DFT results

compound & space group & theory & remark & highest zone-center phonon [cm⁻¹] \\
\hline
InRh2La2 & P4/mbm, #127 & r2SCAN meta-GGA & without LO-TO splitting & 146 \\
MoTiCu6Se8 & P-42m, #111 & r2SCAN meta-GGA & without LO-TO splitting & 345 \\